Calculations on VMo2B2 in P4/mbm with r²SCAN yield a reflectance (450 nm) of 50 %, a reflectance (550 nm) of 57 %, a reflectance (633 nm) of 58 % and a reflectance (650 nm) of 58 %.